Simulation summary

Q: What does SCAN give for an ultrathin sheet of Hf2PtS5Se (remark: doubtful)?
A: The ionization potential (IP) is 6.31 eV.

Task: estimate the PBEsol result for an ultrathin sheet of BiSbTe3 (-1% in-plane biaxial strain).
Answer: ionization potential (IP) 5.02 eV

Task: estimate the HSE06 result for an ultrathin sheet of GeBi2Te4 (-0.5% in-plane biaxial strain) (remark: doubtful).
Answer: ionization potential (IP) 4.73 eV

Q: What does PBE0@PBE give for an ultrathin sheet of TlI (thallium(I) iodide) (+3% in-plane biaxial strain)?
A: The ionization potential (IP) is 6.39 eV.

Q: What does HSE06@PBE give for an ultrathin sheet of ordered As2S1.5Se1.5 (keeping the Sb4S3Se3 lattice) (remark: doubtful)?
A: The ionization potential (IP) is 6.07 eV.

Q: What does LDA give for an ultrathin sheet of WS2 (tungsten disulphide)?
A: The ionization potential (IP) is 5.94 eV.

Q: What does HSE06@PBE give for an ultrathin sheet of Sb2O2ClBr (uniaxial strain ε_yy = +4.8%, y in-plane and ⊥ shortest lattice vector)?
A: The ionization potential (IP) is 7.16 eV.

Q: What does RPBE give for a sheet of CdF2 (+0.8% uniaxial strain along a shortest lattice vector)?
A: The ionization potential (IP) is 8.58 eV.